At the DFT (PBEsol) level, the (100) surface of TaNi4Ga (C2/m) (4.2 Å film) shows a density of states within about 0.2 eV of the Fermi energy of 0.641 states/eV per atom.
At the DFT (PBEsol) level, CdMgSe₃Zn (P6₃mc, #186) shows an E_f of -0.79 eV per atom.
At the HSE06 hybrid DFT level, the (110) surface plane of NPtZr₃ (Cmcm, #63) (thickness t = 6.4 Å) shows a density of states within about 0.2 eV of the Fermi energy of 0.449 states/eV per atom.
According to r2SCAN+rVV10, the (11-20) surface plane of ordered Cd₀.₅Hg₀.₅Te (P3m1, #156) (thickness t = 9.2 Å) (remark: doubtful: it includes the strain energy of another functional's geometry) has a surface energy σ of 0.27 J/m².